First-principles data

Sc₃NiCu₂(010) [Cmmm, orthorhombic], thickness t = 20.2 Å / r²SCAN / ⟨d_NN⟩ 2.698 Å / slab thickness d between the centres of the outermost atoms 18.01 Å / minimum nearest-neighbour distance 2.618 Å
P₂S₃ [Pmn2₁, orthorhombic] / HSE06+D3 / theoretical widest DOS gap near the Fermi level E_F 3.353 eV / theoretical occupied-unoccupied gap 3.353 eV
SrAg₄Ge₂ [Cmmm, orthorhombic] / r²SCAN / ΔH_f -0.23 eV atom⁻¹
FePd₂Ni₅ [C2/m, monoclinic] / GGA-PBEsol / net spin moment 0.79 μB per atom